Computed values

crystal, space group, functional, remark, enthalpy of mixing ΔH_mix from the I222 end members CaAg₂GeS₄ and CaAu₂GeS₄ [meV/atom]
CaAgAuGeS4, C2, PET-OMAD-S (machine-learned potential), doubtful: the cell and its end members may not have kept one structure, 3.652